In3GaAl4N2P6 in Cm was studied in r²SCAN, where its enthalpy of mixing ΔH_mix from the P3m1 end members In2Al2NP3 and Ga2Al2NP3 equals 39.43 meV/atom.